Calculated properties

| crystal | symmetry | case | theory | theoretical bandgap energy [eV] | expt. |
|---|---|---|---|---|---|
| ScInS3 | R3c | - | LDA | 1.63 | - |
| CuSnBi | F-43m | - | HSE12 | 0.00 | - |
| Cu3TaS2Te2 | Cmm2 | -1.5% uniaxial strain along [010] | HSE06 | 1.98 | - |
| Ta3RuVN5 | P3m1 | - | HISS | 0.00 | - |
| Cu2Si | Fm-3m | - | revTPSS | 0.00 | - |
| LaCuN | P42/mmc | - | HSE06 | 0.00 | - |
| Zn4SnTe5 | R-3m | - | HSE06 | 0.00 | - |
| Zr6InSi | Pm-3 | - | HSE06 | 0.00 | - |
| KMgAgTe2 | I-4m2 | - | HSE06 | 2.21 | - |
| bronze-phase titanium dioxide | - | applied [001]–[010] shear of +1.5% | HSE06 | 4.37 | TiO2 (TiO2 (B), C2/m): band gap 3.0 eV (n-type) |
| ZnGa2SiAs4 | I-42m | +2% biaxial strain in the (100) plane | HISS | 1.85 | - |
| HfNi6Al | P4/mmm | - | PBEsol | 0.00 | - |
| BaAlGa2Si | I4mm | - | TM | 0.00 | - |
| tiemannite (mercury selenide) | - | uniaxial [111] strain of -1% | PBEsol | 0.00 | unstrained HgSe (F-43m): band gap 0.0 eV (zero-gap material) |
| Sc2S3 (scandium(III) sulfide) | C2/m | - | HSE06 | 2.07 | Sc2S3 (Fddd): band gap 2.8 eV |
| MgHg2BeZn2S6 | Cm | - | r2SCAN+rVV10 | 1.61 | - |